The reaction OH* + CF3COOH → O2CCF3* + H2O (surface group's replacement) on alpha-cristobalite SiO2 (101) surface, single silanol coverage 4.9 /nm² (cell cross-section 1.63 nm² parallel to the surface) was studied in ωB97M-V//r²SCAN+rVV10 with a CCSD(T) cluster correction (remark: not checked against measurements; a higher saddle may lie on the way; the saddle covers only a later part of the step), where its activation barrier relative to the adsorbed state equals 1.08 eV, its E_TS relative to separated reactants equals 0.24 eV and its ΔE‡_rev (adsorbed products) equals 0.70 eV.
The etch step (*O)2(*SiH)SiF + HF(g) + H2O(g) → (*O)(*SiH)SiF2 + *OH + H2O(g) (HF breaking the Si-O back bond, with H2O as the proton's relay; O inserted in two of its back bonds) on H-Si(100) surface (2×1, 1 H on each dimer atom) (computational cell spanning 1.18 nm² in the surface plane) was studied in HSE06-D3(BJ)//r²SCAN+rVV10 (remark: r2SCAN+rVV10 missed its lab check on barriers), where its activation barrier relative to the adsorbed reactants equals 0.82 eV, its TS energy relative to isolated reactants equals 0.02 eV and its ΔE‡_rev (adsorbed products → TS) equals 0.74 eV.